| formula | symmetry | theory | heat of formation [eV per atom] |
|---|---|---|---|
| AlFeGe$_{2}$ | Cmce, No. 64 | r2SCAN | 0.09 |
| MnMoF5 | P1 | r²SCAN+U | -2.79 |